Calculated properties

- Ru2Pt3 (space group R-3m), (10-11) surface, 4.7 Å film: MACE-MPA-0 (machine-learned potential) surface energy σ 2.20 J m-2
- MgCu2SnSe4 (space group Pmn21), (110)-oriented surface, 10.6-Å-thick slab: r2SCAN surface energy σ 0.30 J m-2
- Nb5Cr4Fe (space group P4/mmm), (110)-oriented surface, 8.6-Å-thick slab: r2SCAN surface energy σ 2.35 J m-2
- MoAl4 (space group I4/m), (100)-oriented surface, 9.8-Å-thick slab: PBEsol surface energy σ 1.96 J m-2
- Ga2AlBAs4 (space group Cm), (010) surface, 3.8 Å film: HSE06 surface energy σ 0.51 J m-2
- Zn3S2Te (space group Imm2), (100)-oriented surface, 9.9-Å-thick slab: HSE06 surface energy σ 0.32 J m-2
- Co2Ni3Cu2 (space group I4mm), (100)-oriented surface, 3.7-Å-thick slab: r2SCAN surface energy σ 2.32 J m-2
- CaCu4P2 (space group P42/mnm), (001)-oriented surface, 5.6-Å-thick slab: r2SCAN surface energy σ 1.20 J m-2
- ScTiIr (space group Pnma), (010)-oriented surface, 8.6-Å-thick slab: PBEsol surface energy σ 1.98 J m-2
- UTcC2 (space group Pnma), (001)-oriented surface, 16.4-Å-thick slab: PBEsol+SOC (remark: doubtful: it includes the strain energy of another functional's geometry) surface energy σ 2.97 J m-2
- NbW4Mo5 (space group P4/mmm), (101)-oriented surface, 9.3-Å-thick slab: r2SCAN+SOC surface energy σ 3.73 J m-2
- FePt2Ni2 (space group R3m), (11-20)-oriented surface, 5.3-Å-thick slab: PBEsol surface energy σ 2.38 J m-2
- Zr6C2N (space group P42/mnm), (101)-oriented surface, 9.5-Å-thick slab: HSE06 (remark: doubtful: it includes the strain energy of another functional's geometry) surface energy σ 2.49 J m-2
- Ga3P2As (space group C2/m), (001)-oriented surface, 10.0-Å-thick slab: r2SCAN surface energy σ 1.10 J m-2
- CuBi3O6 (space group P2/m), (110)-oriented surface, 9.5-Å-thick slab: MACE-MPA-0+D3(BJ) (machine-learned potential) surface energy σ 0.63 J m-2
- RhNiSi4 (space group R-3m), (11-20)-oriented surface, 7.8-Å-thick slab: r2SCAN surface energy σ 1.37 J m-2